Computed values

Au2Ga2LaY (#164) / DFT-r2SCAN / bulk modulus B_0: 90 GPa
BaHfO6SnSr (#216) / DFT-r2SCAN / bulk modulus B_0: 169 GPa
MoRh4Ti5 (#123) / DFT-r2SCAN / bulk modulus B_0: 199 GPa
La3SbSe2 (#71) / r2SCAN+rVV10 / bulk modulus B_0: 68 GPa
Al2MgO4 (#160) / DFT-r2SCAN / bulk modulus B_0: 200 GPa [experimental value: Al2MgO4 (spinel, Fd-3m): bulk modulus 192 GPa (298 K)]
ScSe4Y2 (#74) / r2SCAN+rVV10 / bulk modulus B_0: 62 GPa
P2Pt8Y (#12) / DFT-r2SCAN / bulk modulus B_0: 197 GPa
NbNiPtRh (#119) / DFT-r2SCAN / bulk modulus B_0: 257 GPa
BaCa4Pd5 (#123) / DFT-r2SCAN / bulk modulus B_0: 56 GPa
DyInIr (#189) / DFT-r2SCAN / bulk modulus B_0: 122 GPa
AgAu3Sc4 (#166) / DFT-r2SCAN / bulk modulus B_0: 108 GPa
BiGeTe3 (#12) / r2SCAN+rVV10 / bulk modulus B_0: 31 GPa
CoIrO6Sr2 (#2) / r2SCAN+U / bulk modulus B_0: 146 GPa
AuIn5S8 (#216) / DFT-r2SCAN / bulk modulus B_0: 77 GPa
Sc3Ru4In (R-3m) / DFT-r2SCAN / bulk modulus B_0: 160 GPa
CdSiP2 (I-42d) / DFT-r2SCAN / bulk modulus B_0: 83 GPa [experimental value: bulk modulus 97 GPa (chalcopyrite)]